At the GGA-PBEsol level, fluorite-type strontium chloride (Fm-3m, #225) (+1% (110) biaxial strain, out-of-plane dimension fixed) shows an energy relative to the unstrained cell of 1.114 meV/atom and a mean in-plane stress, positive in tension of 0.814 GPa.
According to GGA-PBEsol, MgZnSSe (R3m) has an energy of formation of -0.97 eV/atom.
According to GGA-PBEsol, La2O2Te (I4/mmm) (+3% biaxial strain in the (001) plane) has an energy relative to the unstrained cell of 18.28 meV/atom and a mean in-plane stress, positive in tension of 4.432 GPa.
According to GGA-PBEsol, PbSb2O6-type SrSb2O6 (P-31m) has an elastic constant C33 of 102.8 GPa, an elastic constant C44 of 40.85 GPa, a Poisson's ratio (Hill average) of 0.291, a longitudinal speed of sound in a polycrystal of 5.471 km/s, a transverse speed of sound in a polycrystal of 2.970 km/s and an elastic Debye temperature of 404.0 K.
According to GGA-PBEsol, tetragonal ordered Sc0.5In0.5N (P4/mmm, #123) (under biaxial strain of -3% in the (001) plane) (remark: doubtful) has a mean electronic relative permittivity of 10.72, a mean lattice thermal conductivity at 300 K of 18.46 W/(m K), a lattice thermal conductivity across the c axis at 300 K of 22.41 W/(m K), a lattice thermal conductivity along the c axis at 300 K of 10.56 W/(m K), a mean lattice thermal conductivity at 300 K with a single isotope of each element of 18.48 W/(m K) and a long-wavelength refractive index (mean over directions) of 3.274.
According to HSE06@PBE, NaCl-type strontium selenide (+3% (001) biaxial strain, out-of-plane dimension fixed) has a calculated smallest direct gap of 3.666 eV. When unstrained SrSe (NaCl type, Fm-3m) is measured, the smallest direct gap is 4.47 eV (single crystal, 2 K, direct gap at X point).
At the GGA-PBEsol level, wurtzite silicon carbide (under biaxial strain of +2% in the (0001) plane) shows a transverse speed of sound in a polycrystal of 7.557 km/s and an elastic Debye temperature of 1121 K. Experiment gives unstrained SiC (phase not stated) a transverse speed of sound of 7640 m/s (ceramic, density 3.1 g/cm3, acoustic microscopy pulse echo) and a Debye temperature of 1200 K (298 K).
According to PET-MAD-S 1.6 (machine-learned potential), tetragonal TiSiC2 (P-4m2, #115) has an elastic constant C44 of 87.30 GPa, a Poisson's ratio (Hill average) of 0.311, a longitudinal speed of sound in a polycrystal of 9.169 km/s, a transverse speed of sound in a polycrystal of 4.801 km/s and an elastic Debye temperature of 704.7 K.